According to RPBE on rescaled rev-vdW-DF2 geometries, substitutional Br at a lattice site 3.4 Å below the ferromagnetic Ni(100) surface (remark: the same calculation in rev-vdW-DF2 missed its lab check on pure metals) has a substitutional defect formation energy E_f (Br source: gaseous HBr − ½ H₂, Ni sink: ferromagnetic solid Ni) of 3.17 eV and an impurity segregation energy, E(this site) − E(same site type 5.2 Å deep) of 0.00 eV. According to rev-vdW-DF2, Mo/Si-terminated tetragonal MoSi₂(110) with one Si atom 4.5 Å below the surface replaced by Ni (remark: this method missed its lab check on pure metals) has a substitution energy E_sub (Ni from FM bulk Ni, Si to bulk Si) of 1.73 eV. According to r²SCAN+rVV10 on rescaled rev-vdW-DF2 geometries, Ag in place of one Si atom 0.5 Å below the Si/Ti-terminated C54-TiSi2(131) surface (axes a < b < c) (remark: the same calculation in rev-vdW-DF2 missed its lab check on pure metals) has a substitution energy E_sub (Ag on the Si site, elemental solid reference states) of 0.94 eV and an impurity segregation energy, E(this site) − E(same site type 4.6 Å deep) of -1.48 eV. According to r²SCAN+rVV10 on rescaled rev-vdW-DF2 geometries, a single S-for-Si substitution 3.4 Å under the mixed Si–Ti termination of TiSi(210) (cell axes ordered b < c < a) (remark: the same calculation in rev-vdW-DF2 missed its lab check on pure metals) has a substitution energy of S for Si (S referenced to gas-phase H₂S minus H₂, Si to solid Si) of 0.13 eV and an impurity segregation energy, E(this site) − E(same site type 5.0 Å deep) of -0.09 eV.